Computed values

At the PET-OMat-S (machine-learned potential) level, K2HgTe2 (space group C2/m) shows a volume of 46.5 A^3/atom.

At the PET-OMat-S (machine-learned potential) level, YRhBi2 (space group C2/m) shows a volume of 25.3 A^3/atom.